Computed values

r²SCAN run on wurtzite gallium monoarsenide finished: bulk modulus = 73 GPa [lab value: GaAs (zincblende, F-43m): bulk modulus = 78.9 GPa (low-temperature limit)]
MACE-MPA-0 (machine-learned potential) run on BaSrGa₄ [Pmmm] finished: bulk modulus = 36 GPa
MACE-MPA-0 (machine-learned potential) run on MnCuCd₂ [P4/mmm], under biaxial strain of -1.2% in the (001) plane finished: volume = 17.1 Å³ per atom
WC run on NbW [Pm3̄m] finished: computed band gap = 0.00 eV
r²SCAN+D3(BJ) run on Ga₄Se₃S [P3m1] finished: computed smallest direct gap = 1.372 eV
PET-OMat-S (machine-learned potential) run on Ta₂WMo₂ [I4mm], under biaxial strain of +0.75% in the (001) plane finished: energy relative to the unstrained cell = 2.364 meV/atom, mean in-plane stress, positive in tension = 2.995 GPa
PBE run on NaCl-type caesium bromide finished: computed smallest direct gap = 4.273 eV [lab value: CsBr (Pm-3m): band gap = 7.3 eV]
PBE run on Ru3Ir2Co [P-3m1], +1.5% uniaxial strain along [0001] finished: net moment = 0.22 μB per atom